Calculated properties

We ran GGA-PBEsol on Y$_{2}$AuPd in Fm$\bar{3}$m and found that its formation energy is -0.9 eV atom⁻¹.

When InAl$_{3}$P$_{2}$Sb$_{2}$ in Amm2 is calculated with HSE06, the formation energy is -0.4 eV atom⁻¹.

We ran optB86b-vdW on Mg5InZn in P4/mmm and found that its formation energy is 0.0 eV atom⁻¹.

When Sc$_{2}$YN$_{3}$ in P$\bar{3}$m1 is calculated with r²SCAN, the formation energy is -2.1 eV atom⁻¹.